[GGA-PBEsol] LuRhIn5 in P4/mmm: ρ(300 K) = 15.6 micro-ohm cm
[r2SCAN meta-GGA] rhombohedral AlAg2IO6 in R3, rhombohedral: enthalpy of formation = -1.02 eV/atom
[r2SCAN+rVV10] hexagonal BeNaAs in P63/mmc, hexagonal: calculated Kane energy E_P of the lowest direct interband transition = 2.61 eV
[a symmetry test for polarity (on r2SCAN+rVV10's structure)] hexagonal Au3Rb4Se3Br in P-6m2, hexagonal: ideal switching field = 0.0 MV/cm
[r2SCAN meta-GGA] orthorhombic Ti2LiN3 in Cmcm, orthorhombic: ρ = 3.60 g/cm3, cohesive energy E_c = 5.79 eV/atom
[HSE06 hybrid DFT] rhombohedral Cu3PoS3Cl in R3m, rhombohedral: atomic volume = 21.0 Å3/atom
[r2SCAN meta-GGA] hexagonal W3SiP2 in P-62m, hexagonal: ρ = 12.13 g/cm3, energy relative to competing phases = 45 meV atom⁻¹, cohesive energy E_c = 6.21 eV/atom, total density of states (TDOS) at E_F = 0.46 per eV per atom
[GGA-PBEsol] Mo3P in I-42m: direction-averaged CLTE (PBEsol, full QHA, T = 300 K) = 6.5 ppm/K, proportion of the expansion from γ > 0 modes offset by γ < 0 modes at 300 K in PBEsol = 0.0 %
[HSE06 hybrid DFT] trigonal Zr3LiPO5 in P3m1, trigonal: calculated energy band gap = 1.50 eV
[HSE06 hybrid DFT] cubic AlPtTa in F-43m, cubic: enthalpy of formation = -0.83 eV/atom
[PBEsol, harmonic] cubic BeLiSb in F-43m, cubic, element: Sb: 1D u_rms (Sb, 298 K, PBEsol) = 0.076 Å
[HSE06 hybrid DFT] MoSBr in F-43m: calculated energy band gap = 1.84 eV
[r2SCAN+rVV10] Cs2ZnGeCl6 in R3m: enthalpy of formation = -1.70 eV/atom
[r2SCAN meta-GGA] tetragonal AlCd4PS4 in I-4, tetragonal: maximum eigenvalue of the hole effective-mass tensor = 2.08 m_e, energy separation to the next band at the valence band maximum = 0.00 eV, minimum same-k energy spacing from the lowest conduction band to the next near the conduction band minimum = 2.66 eV, minimum splitting between the top two valence bands near the VBM = 0.00 eV
[HSE06 hybrid DFT] MgAl3Te4I in P3m1: calculated energy band gap = 1.81 eV
[r2SCAN, averaged at 300 K] RbLiO in Pnma: mean hole effective mass m_h* = 13.41 m_e
[r2SCAN meta-GGA] NaRe2O6 in Fm-3m: ρ(300 K) = 5.1 micro-ohm cm
[HSE06 hybrid DFT] HgSO4 in Pmn21: calculated lowest direct bandgap = 3.71 eV, ρ = 6.24 g/cm3, energy relative to competing phases = -45 meV atom⁻¹; vs measured: density = 6.47 g/cm³
[r2SCAN meta-GGA] BaIr2 in Fd-3m: atomic volume = 20.4 Å3/atom
[r2SCAN+rVV10] tetragonal La2Te in I4/mmm, tetragonal: enthalpy of formation = -1.24 eV/atom
[DD-RSH-CAM with spin-orbit coupling] Cs3LiAg2Te3 in P3m1: calculated minimum direct energy gap less the fundamental gap with the dielectric-dependent range-separated hybrid DD-RSH-CAM = 0.00 eV
[r2SCAN meta-GGA] tetragonal VNa2KO4 in I-42m, tetragonal: ρ = 2.78 g/cm3, energy relative to competing phases = 1 meV atom⁻¹, cohesive energy E_c = 4.74 eV/atom
[r2SCAN with independent particles and HSE06's gap, at 589 nm] tetragonal cesium trifluoride in I4/mcm, tetragonal: birefringence Δn at 589 nm for a photon energy below the direct gap = 0.515, refractive index n at 589 nm (below the direct band gap) = 1.77
[r2SCAN meta-GGA] Lu2Ni in I4/mcm: magnetization M = 0.00 μB/atom